DFT results

Q: What does r2SCAN+D3(BJ) give for CH7N7O4 (No. 7)?
A: The formation energy from the elements is -0.20 eV/atom.

Q: What does HSE06 give for CsNa2BiSe4 (I-42m)?
A: The theoretical direct gap E_g,dir is 1.813 eV.

Q: What does HSE06 give for CaK2Se2 (P-3m1)?
A: The electron band mass is 0.27 m0.

Q: What does optB88-vdW give for the Cu-Al compound Cu3Al5 (No. 12) (at 16 GPa)?
A: The density of electronic states g(E) within roughly 0.2 eV on either side of the Fermi level is 0.304 states/eV per atom.